We ran hybrid DFT (HSE06) on Ba4TeSeH4 (Cmmm) and found that its Se–neighbour distance averaged over the 20 closest atoms is 3.929 angstrom.